Simulation summary

Calculations on the gas-phase reaction NbF5(OMe2) → NbF5 + Me2O with CCSD(T)//PBE0-D3(BJ) (remark: not checked against measurements) yield a bond dissociation enthalpy at 298 K of 104.6 kJ/mol. Calculations on a gallium–nitrogen divacancy in hexagonal GaN (spin magnetic moments of 1 and 0 μB in charge states +1 and 0, respectively) with DD-r2SCAN (remark: such values missed their lab check) yield a relaxation energy (charge +1, from the geometry of charge 0) of 0.61 eV, a Huang Rhys factor (charge +1, from the geometry of charge 0) of 14, an effective phonon energy (charge +1, along the +1/0 configuration coordinate) of 36 meV, a relaxation energy (charge 0, from the geometry of charge +1) of 0.68 eV, a Huang Rhys factor (charge 0, from the geometry of charge +1) of 15 and an effective phonon energy (charge 0, along the +1/0 configuration coordinate) of 39 meV. Calculations on the reaction [C6H6N]* + Mo(C6H6)2 → [C6H6N]Mo(C6H6)* + C6H6 at a full inhibitor layer of aniline (bound by aniline → C6H6N* + ½ H2; 4.5 per nm²), less one molecule per cell, on clean TiN (100) facet (1.78 nm² periodic slab model) with rev-vdW-DF2//r2SCAN+rVV10 (remark: not checked against measurements; an unconfirmed saddle; other bonds change too) yield an activation barrier (from the adsorbed state) of 1.96 eV. With RPBE, we obtain for Pd diffusion along the Σ7(321)[-111] STGB in fcc Au (remark: the same calculation in r2SCAN missed its lab check) an activation energy including any defect formation (along [-111]) of 0.82 eV.